Computed values

Task: estimate the the RPA on the bulk modulus (on r2SCAN's orbitals) result for tetragonal Ge2 Hf2 Ta1 in P4/mbm.
Answer: RPA bulk modulus 169 GPa

Task: estimate the PBEsol result for Ti4WC4 in I4/m.
Answer: heat of formation -0.76 eV per atom

Q: What does r2SCAN+DMFT at 600 K give for tetragonal Ir1 O6 Sc2 in P4$_2$/mnm?
A: The proportion of states on the magnetic ions at the poorer edge of the DMFT band gap, defined as 0 if the gap is absent or set by a broad band is 0.00 %.

Q: What does the RPA on a second structure type (on r2SCAN's orbitals) give for wurtzite magnesium selenide in P6$_3$mc (type: rock salt)?
A: The RPA relative energy of the rock-salt structure is -7 meV/atom.

Q: What does HSE06 give for tetragonal Al2 Si1 Te1 in I$\bar{4}$2d?
A: The computed electronic band gap is 1.58 eV.

Task: estimate the r2SCAN result for cubic Ca1 Fe4 Mg1 in F$\bar{4}$3m.
Answer: heat of formation 0.25 eV per atom

Task: estimate the HSE06 result for SnP2Se6 in R3.
Answer: computed E$_g$^dir 1.64 eV

Q: What does r2SCAN give for rhombohedral Ag1 O2 Tl1 in R$\bar{3}$m?
A: The net magnetic moment μ is 0.00 μ_B/atom.